DFT results

| crystal | space group | case | theory | work function [eV] |
|---|---|---|---|---|
| Sc12C5S7 | C2/m | (101) surface plane | r²SCAN | 3.19 |